orthorhombic TiTaNbC3 (titanium tantalum niobium carbide) (Imm2) by MACE-MPA-0 (machine-learned potential) -> bulk modulus 322 GPa
rhombohedral Hf2N2ClBr (R3m), 2D form, 1L by PBE+D3(BJ) -> cleavage energy 0.30 J/m²
monoclinic Ga2AlN3 (gallium aluminum nitride) (Pm) by PBEsol -> volume 11.1 Å³ per atom
Ga4TeSe3 (Cm) by PBE0@PBE -> computed smallest direct gap 2.007 eV
cubic Nb3V intermetallic (Fm-3m) by PBE -> density 8.048 g/cm³, mean distance to the nearest neighbour 2.806 Å, lattice constant a 6.480 Å, mean distance from V to its 8 nearest neighbours 2.806 Å, mean distance from Nb to its 8 nearest neighbours 2.806 Å
tetragonal hafnia, (100) slab, 5.4 Å thick layer by HSE06@PBE -> ionization energy 5.98 eV
tetragonal Si5C (I-4m2), (100) slab, H-terminated 5.4 Å slab by PBEsol+D3(BJ) -> ionization energy 4.12 eV
tetragonal ZrTaC2 (zirconium tantalum carbide) (P4/mmm) by LDA (remark: doubtful: it includes the strain energy of another functional's geometry) -> formation energy -0.79 eV per atom
orthorhombic iron monoboride (Cmcm), (001) slab, 8.9 Å thick layer by r2SCAN -> magnetic moment 0.90 μB per atom
triclinic In2Ga3AsN4 (P1) by PBEsol -> volume 14.7 Å³ per atom
cubic LiAg2Ga intermetallic (Fm-3m), (110) slab, 6.8 Å thick layer by PBE -> work function 4.12 eV
tetragonal In2AlNSb2 (I-4m2), (100) slab, 6.2 Å thick layer by PBEsol -> computed band gap 0.00 eV
tetragonal Pb5SSe4 (I4/mmm), (110) slab, 12.1 Å thick layer by RPBE -> computed band gap 1.00 eV
C15 YIr2 (Fd-3m) by PBEsol -> lattice constant a 7.495 Å; vs experiment: a = 7.526 Å (MgCu2 type (C15))
TiNiSi (F-43m) by PBEsol (remark: doubtful) -> static dielectric constant 27.5
monoclinic Ni3Sn2Sb2 (nickel tin antimonide) (C2/m) by PBE -> formation energy -0.19 eV per atom
rhombohedral CaSiGe (R3m) by rSCAN -> density of states within about 0.4 eV of the Fermi level 0.221 states/eV per atom
HfSe2 (P-3m1), Br substituting for Se, under -0.5% of biaxial strain in the (0001) plane, 1 in 18 by PBE+D3(BJ) -> lattice constant a 3.697 Å, lattice constant c 6.122 Å, mean distance from the doped site to its 3 nearest neighbours 2.798 Å, change in volume per atom 0.533 %
tetragonal Tl2InSbS4 (I-42m) by WC -> hole mass (harmonic mean over directions) 0.604 m_e
monoclinic In2Ga5P5As2 (Cm), sulfur substitutional on arsenic (site 2 of 2), substitution level 1/6 by PBE -> lattice constant a 6.997 Å, lattice constant b 4.044 Å, lattice constant c 23.21 Å, mean distance from the doped site to its 4 nearest neighbours 2.505 Å, change in volume per atom 0.438 %
TaTiSi2 (tantalum titanium silicide), thin (100)-oriented layer, about 10 Å thick, orientation given in the ordered crystal's axes, with zirconium in place of the outermost titanium by r2SCAN -> density of states within about 0.2 eV of the Fermi level 0.544 states/eV per atom
orthorhombic zirconium cobalt hydride (Cmcm), (010) slab, 10.3 Å thick layer by PBEsol -> distance between the film's outermost nuclei 9.212 Å, shortest distance between two atoms 1.552 Å
Li4SrN2 (I41/amd) by WC -> volume 14.1 Å³ per atom
monoclinic Na2Ag2Sb4Se7S (Cm) by BLYP (remark: doubtful: it includes the strain energy of another functional's geometry) -> energy of mixing from Ag4Sb4Se7S and Na4Sb4Se7S in the R3m structure 0.365 meV/atom